platinum (space group Fm-3m) (-1.5% equibiaxial strain in (001)) was studied in rev-vdW-DF2, where its density of states within about 0.2 eV of the Fermi energy equals 1.810 states/eV per atom, its mean Fermi velocity ⟨vF⟩ equals 4.175 10⁵ m/s, its strain energy Es equals 5.046 meV/atom and its average in-plane stress (tensile positive) equals -4.005 GPa.
zinc-blende GaBi (space group F-43m) (-2% biaxial strain in the (110) plane) was studied in PBEsol+SOC, where its density of states within about 0.2 eV of the Fermi energy equals 0.133 states/eV per atom.
AgZnGaAs2 (space group P2/m) was studied in DFT (PBEsol), where its density of states within about 0.2 eV of the Fermi energy equals 0.340 states/eV per atom.
CuHf3 (space group Pm-3m) was studied in DFT (r2SCAN), where its density of states within about 0.2 eV of the Fermi energy equals 1.332 states/eV per atom and its mean Fermi velocity ⟨vF⟩ equals 2.325 10⁵ m/s.
Within DFT-LDA, rock salt zirconium nitride (space group Fm-3m) is found to have a density of states within about 0.2 eV of the Fermi energy of 0.320 states/eV per atom and a mean Fermi velocity ⟨vF⟩ of 10.48 10⁵ m/s.
Within DFT (PBE), Ga3InP3Sb (space group Pmm2) (uniaxially strained by -2.4% along [100]) is found to have a density of states within about 0.2 eV of the Fermi energy of 0.048 states/eV per atom, a strain energy Es of 4.574 meV/atom and a uniaxial stress (+ tensile, − compressive) of -2.345 GPa.
Within DFT (r2SCAN), ordered Sn0.5Ge0.5Pb2 (space group P3m1) is found to have a density of states within about 0.2 eV of the Fermi energy of 0.200 states/eV per atom.
Within DFT (r2SCAN), hexagonal Ni2In (space group P63/mmc) is found to have a density of states within about 0.2 eV of the Fermi energy of 0.635 states/eV per atom.
Within AM05, B2 AlNi (space group Pm-3m) is found to have a density of states within about 0.2 eV of the Fermi energy of 0.417 states/eV per atom and a mean Fermi velocity ⟨vF⟩ of 7.302 10⁵ m/s.
bismuth manganite (space group R3c) (constrained to the BiNiO3 lattice) was studied in vdW-DF-C09, where its density of states within about 0.2 eV of the Fermi energy equals 0.356 states/eV per atom, its spin polarization near EF equals -15.17 % and its largest on-site spin moment equals 3.327 μB. In experiments on unstrained BiMnO3 (monoclinic perovskite, C2), the ordered moment is 3.2 μB (for Mn, 20 K, neutron powder diffraction).
NbMoIr6 (space group P-6m2) (at 2.5 GPa) was studied in DFT (PBE), where its density of states within about 0.2 eV of the Fermi energy equals 0.462 states/eV per atom.
Within DFT (PBEsol), Ca2PbH6 (space group P-3m1) (remark: doubtful) is found to have a density of states within about 0.2 eV of the Fermi energy of 0.068 states/eV per atom.